compound	system	theory	mean internuclear distance r of the bonds taking part in the stretch [angstrom]
hydroxylated α-cristobalite SiO2(101) (single silanols, 4.9 OH/nm²)	band of the Si-O stretch of OH bonded to Hf and Si (mixed with the torsion of OH bonded to Si; 2 modes per cell) at the reacting site before the step Hf-O-H* + ZrCl4 → Hf-O-ZrCl3* + HCl (earlier: HfCl4 binds at O-H and loses Cl as HCl, then H2O replaces the grafted group's Cl with OH, releasing HCl (three times)), computational cell 1.6 nm² in area	DFT-PBEsol	1.679